1T-SnSe2 in P-3m1, +3% axial strain in the [11-20] direction
functional: r²SCAN+D3(BJ)
remark: without LO-TO splitting
maximum zone-center phonon frequency (no LO-TO splitting): 246 1/cm